DFT results

cubic yttrium oxide, nitrogen–hydrogen complex (N_O–H_i), charge -1, spin 1/2, about C1 symmetry, nucleus: Y with 5 O at 2.24 to 2.39 Å, 1 N at 2.43 Å and 1 H at 2.53 Å, with the most spin by hybrid DFT (HSE06) (remark: hardly checked against measurements for such a metal; this charge is never the stable one; the orbital term is left out, and may be large; the isotropic part lacks core polarization) → isotropic ⁸⁹Y hyperfine coupling a -29.9 MHz, axial ⁸⁹Y hyperfine coupling b (A∥ = a + 2b) -3.67 MHz